DFT results

PET-OMat-S (machine-learned potential) gives Co2In2PdPt (P3m1) (remark: without LO-TO splitting) a highest Γ-point phonon frequency of 190 cm^-1. r2SCAN predicts that CoNb (Pnma) has a V/N of 14 Å^3/atom.